r²SCAN+rVV10 run on a free-standing (001) film of 6 cation layers cut from monoclinic (P21/c) Hf0.5Zr0.5O2, Hf and Zr in alternate planes, 2×1 cell, bare, doped with 1 Y for Hf and 1 interstitial H per 53 Å² cell, dopants in the second cation layer at the face with the lower vacuum level before doping (remark: this method missed its lab check; includes a move of the H to the surface) finished: segregation energy from the film's middle (negative if favorable) = -0.975 eV per Y
optB88-vdW//rev-vdW-DF2 run on loss of one F atom from adsorbed SiF3 to the Ir(100) surface, leaving SiF2* and F* (remark: the same calculation in rev-vdW-DF2 missed its lab check) finished: activation barrier from the adsorbed reactant = 1.29 eV
RPBE run on germanium (Ge), complex formed by substitutional Sb and substitutional Al, at the measured lattice, charge 0, C3v symmetry finished: mean distance from Al to 3 Ge neighbours (for the defect's Al, 64-site cell, one k-point) = 2.414 Å
rev-vdW-DF2//r²SCAN+rVV10 run on aniline adsorbed on Si(111), with one OH on each top Si atom, coverage 0.87 per nm², intact (remark: not checked against measurements; an idealized termination) finished: adsorption energy (negative if bound) = -0.81 eV
r2SCAN meta-GGA run on anatase TiO2 (I41/amd) with F on 1.56% of the O sites (9.1×10²⁰ cm⁻³), periodic array of neutral dopants, at the undoped r2SCAN lattice, no spin-orbit coupling (remark: the same calculation in HSE06 missed its lab check) finished: optical effective mass (undoped host with as many electrons in rigid bands) = 0.878 m_e, unscreened plasma energy (undoped host with as many electrons in rigid bands) = 1.20 eV
r²SCAN ΔSCF on HSE06 geometries run on GeO2/Ge(001), O atom (bonded to 2 Ge at 1.74 to 1.77 Å with an angle of 129°; 4.2 Å from the defect's centre; at the interface) at a Ge dangling bond (backed by three Ge) (charge -1; 1.1 Å into the Ge from the interface) in a stack (remark: atoms' shifts narrowly missed their lab check; one small model of the interface) finished: core-level O 1s binding-energy shift (relative to the same atom without the defect) = -0.25 eV
optB88-vdW//rev-vdW-DF2 run on reaction SiH2Cl2* → SiHCl2* + H* on Si-terminated TaSi2(10-12) precovered with 3.9 N(CH3)2 per nm², 1.53 nm² cell (remark: the same calculation in rev-vdW-DF2 missed its lab check on clean surfaces' barriers; the layer rearranges into a higher form than its reference, and a lower one may exist; the surface itself rearranges; getting through the layer probably has a higher barrier) finished: reverse activation barrier from the separately adsorbed products = 0.51 eV
RPBE on r²SCAN geometries run on iridium monosilicide (IrSi) (Pnma, no. 62), Mg interstitial (remark: not checked against measurements; it pushes an atom of Ir off its site) finished: solution energy (against bulk Mg) = 1.50 eV
r²SCAN-D4//ωB97X-D3(BJ) run on oxidative addition CoCl2(g) + CH3CH2I(g) → Co(C2H5)Cl2I(g) (remark: the same calculation in ωB97M-V missed its lab check on activation energies; the saddle lies below the product; backside and radical paths weren't searched) finished: activation enthalpy at 298 K (from separated reactants, quartet path) = -9.9 kJ/mol
harmonic transition-state theory on r²SCAN+rVV10//rev-vdW-DF2 run on the reaction H2O* → OH* + H* on Mo(321) precovered with 6.3 I per nm², 1.11 nm² cell (remark: the same calculation in rev-vdW-DF2 missed its lab check on clean surfaces' barriers) finished: log10 of the forward rate constant in s⁻¹ (200 °C) = 9.3, log10 of the forward rate constant in s⁻¹ (300 °C) = 9.8, log10 of the forward rate constant in s⁻¹ (400 °C) = 10.2, log10 of the backward rate constant in s⁻¹ (300 °C, per site at unit coverages) = -1.8
rev-vdW-DF2 run on CH3CHI adsorbed on Rh(111) precovered with 2.5 Me-amd per nm², 1.57 nm² cell, Me-amd: N,N'-dimethylacetamidinate finished: net Bader charge on the adsorbate = -0.12 e, work function change on adsorption = -0.04 eV, highest harmonic wavenumber of the adsorbate = 3015 cm-1
LAK on r²SCAN geometries run on amorphous In-Zn mixed oxide with a molar In-to-Zn ratio of 1:5, O atom (bonded to 3 In and 1 Zn; 2.77 Å from the defect) at interstitial H (charge -1; as H on metal; nearest metals Zn at 1.6 Å, In at 1.9 Å, Zn at 2.2 Å, Zn at 3.1 Å and In at 3.2 Å) (remark: such values missed their lab check; a learned potential made the glass; usually not the lowest form at this charge; includes a lasting rearrangement of the glass) finished: quadrupole coupling C_Q of ¹⁷O = -2.28 MHz